{"compound": "AlGaP2Te6Se2", "space_group": "P1", "method": "PBEsol+D3(BJ)+SOC", "remark": "doubtful: it includes the strain energy of another functional's geometry", "energy of mixing from AlPTe3Se and GaPTe3Se in the P1 structure [meV/atom]": 0.046}